We ran HSE06 at r2SCAN's lattice on interstitial carbon next to a magnesium-on-silicon substitution in 4H-SiC (P63mc) (4H structure, charge state 0, defect point group C1) (remark: the structure may be metastable in r2SCAN) and found that its bond length C-C (at the defect) is 1.230 Å. When a C atom (in a molecule with no bond to the surface; bonded to 2 C and N) of intact adsorbed aniline on hydroxylated α-Al2O3(0001) termination with 15.3 μ-OH/nm² (areal coverage of 0.73 per square nanometer) is calculated with r2SCAN+rVV10, the bond length C-C is 1.40 Å, the bond length C-N is 1.40 Å and the height above the adsorbate-free surface's top heavy atom is 3.0 Å. When a carbon-on-oxygen substitution next to a carbon-on-oxygen substitution in baddeleyite-type HfO2 (C1-symmetric defect at the 3-fold O site, q = +1) is calculated with PBEsol at r2SCAN's lattice, the bond length C-C (at the defect) is 1.307 Å.